DFT results

| Formula | Space group | Case | Functional | Remark | Substitution energy [eV] |
|---|---|---|---|---|---|
| Cd3HgSe4 | Pmn21 | As substituting for Se (site 1 of 3), 1 in 16 | PBEsol | - | 1.82 |
| SnInAgTe4 | I-4 | Ga_Sn center, 1 in 5 | PBEsol | - | -0.14 |
| Hf2Ge | I4/mcm | Re_Hf center, 1 in 16 | SOGGA11 | doubtful: it includes the strain energy of another functional's geometry | 1.51 |
| Bi2S3O12 | C2/c | Se_S center (site 1 of 2), 1 in 6 | SevenNet-0 (machine-learned potential) | - | 3.14 |
| MnSc2TeO8 | Cmmm | Nb_Te center, 1 in 4 | r²SCAN+rVV10 | - | -4.46 |
| TaZrC2 | R-3m | vanadium on the zirconium site, 1 in 8 | PET-OMat-S (machine-learned potential) | - | 1.67 |
| CuKS | P63/mmc | Ba_K center, 1 in 8 | PBEsol+D3(BJ) | doubtful: it includes the strain energy of another functional's geometry | -0.18 |
| HgCu2SiS4 | Pmn21 | Co_Hg center, 1 in 4 | MACE-MPA-0 (machine-learned potential) | - | 0.28 |
| GaSc3O6 | R-3 | Zn_Ga center (site 1 of 2), 1 in 4 | LDA | doubtful: it includes the strain energy of another functional's geometry | 3.14 |
| Al4Pd3PtLa2 | P-4m2 | Ga_Al center (site 2 of 3), 1 in 16 | PBEsol | - | 0.06 |
| orthorhombic cadmium metastannate | - | Ge_Sn center, 1 in 8 | LDA | doubtful: it includes the strain energy of another functional's geometry | 0.06 |
| CuLa3SiS7 | P63 | As_S center (site 3 of 3), 1 in 28 | SevenNet-l3i5 (machine-learned potential) | - | 2.24 |
| Ag3PSe4 | Pmn21 | Te substituting for P, 1 in 4 | HSE06 | - | 1.72 |
| TaVGe | P-62m | Ti substituting for V, 1 in 9 | HSE06 | doubtful: it includes the strain energy of another functional's geometry | 0.20 |
| K2SiP2 | Ibam | Al substituting for Si, 1 in 6 | r2SCAN | - | 0.10 |
| AgRaSF | P4/nmm | Zn_Ag center, 1 in 8 | r²SCAN+rVV10 | - | 0.69 |
| Ga3BAs4 | P1 | Te_B center, 1 in 4 | r2SCAN | - | 1.11 |
| Zn2HgMgS4 | I-42m | Cu_Hg center, 1 in 4 | PET-OMat-S (machine-learned potential) | - | 0.21 |
| Ag2CuVTe4 | P-42m | Co substituting for Cu, 1 in 4 | PET-OMat-S (machine-learned potential) | - | 0.34 |
| In2GeSiO7 | Cm | Sn_In center, 1 in 6 | PBEsol | - | 1.15 |
| indium antimonide-IV | Cmcm | Li_In center (site 1 of 2), 1 in 12 | HSE06 | - | -0.36 |
| RbSe | P31m | Cs_Rb center (site 1 of 2), 1 in 18 | SCAN | doubtful: it includes the strain energy of another functional's geometry | 0.01 |
| titanium disilicide | P3212 | Sn_Ti center, 1 in 9 | HSE06 | - | 4.38 |
| VNb2ZrN4 | Pmm2 | W_Nb center (site 1 of 2), 1 in 8 | PBEsol | - | 1.69 |
| AlPd2 | Pnma | Cd_Al center, 1 in 8 | PBEsol | - | 1.83 |
| TiPtCu4 | F-43m | Sc substituting for Ti, 1 in 4 | r2SCAN | - | -0.75 |
| ScSiSe3 | - | Tl substituting for Si in a sheet, 1 in 8 | r2SCAN | - | 2.10 |
| two-layer pseudowollastonite (calcium metasilicate) | - | Sb_Si center (site 1 of 2), 1 in 6 | OFR2 | doubtful: it includes the strain energy of another functional's geometry | 6.14 |
| Al13Mn4Si4 | I-4m2 | Cu_Mn center, 1 in 8 | PET-OMat-S (machine-learned potential) | - | 1.84 |
| Au4ZrSc5 | P4/mmm | Zn_Au center (site 2 of 2), 1 in 16 | r2SCAN | - | 0.84 |
| Ga6PAs5 | Pm | Bi substituting for As (site 3 of 5), 1 in 10 | LAK | doubtful: it includes the strain energy of another functional's geometry | 1.59 |
| niobium diselenide | P63/mmc | Bi_Nb center (site 2 of 2), 1 in 12 | HSE06+D3(BJ) | doubtful: it includes the strain energy of another functional's geometry | 4.04 |